| Crystal | Space group | Case | Theory | Remark | Result |
|---|---|---|---|---|---|
| orthorhombic lanthanum lutetium oxide (100) surface | - | - | band alignment (HSE06, as a correction to r2SCAN) | - | barrier height for electron injection from InP (HSE06) 4.09 eV; HSE06 hole injection barrier from InP 0.89 eV; limiting energy barrier from InP at the lowest-energy facet with the HSE06 hybrid functional 0.89 eV |
| AlVMoO7 | Pnma | (100) surface | band alignment (HSE06, as a correction to r2SCAN) | - | barrier height for electron injection from InP (HSE06) -1.68 eV; HSE06 hole injection barrier from InP 4.19 eV; limiting energy barrier from InP at the lowest-energy facet with the HSE06 hybrid functional -1.68 eV |
| β-gadolinium molybdate (201) surface | No. 113 | - | band alignment (HSE06, as a correction to r2SCAN) | - | barrier height for electron injection from InP (HSE06) 0.50 eV; HSE06 hole injection barrier from InP 3.24 eV; limiting energy barrier from InP at the lowest-energy facet with the HSE06 hybrid functional 0.50 eV |
| SnZrO₄ (100) surface | No. 65 | - | band alignment (HSE06, as a correction to r2SCAN) | - | barrier height for electron injection from InP (HSE06) -0.43 eV; HSE06 hole injection barrier from InP 2.97 eV; limiting energy barrier from InP at the lowest-energy facet with the HSE06 hybrid functional -0.43 eV |
| YMoO3 | Pnma | (100) surface | band alignment (HSE06, as a correction to r2SCAN) | about 0.5 eV more on a face of like energy | barrier height for electron injection from InP (HSE06) 2.71 eV |
| Nb₃Mg₅La₇BaO₂₄ (100) surface | No. 1 | against: InP | band alignment (HSE06, as a correction to r2SCAN) | - | barrier height for electron injection from InP (HSE06) 2.66 eV; HSE06 hole injection barrier from InP 0.83 eV; minimum band offset relative to InP (HSE06) 0.83 eV |
| SnSc₂O₅ (310) surface | No. 15 | - | band alignment (HSE06, as a correction to r2SCAN) | about 0.5 eV more on a face of like energy | barrier height for electron injection from InP (HSE06) 1.85 eV |
| pyrochlore Mn₂Y₂O₇ (211) surface | - | - | band alignment (HSE06, as a correction to r2SCAN) | a learned potential puts a cut that couldn't be used 0.44 J/m² lower | barrier height for electron injection from InP (HSE06) 0.23 eV; HSE06 hole injection barrier from InP 1.12 eV; limiting energy barrier from InP at the lowest-energy facet with the HSE06 hybrid functional 0.23 eV |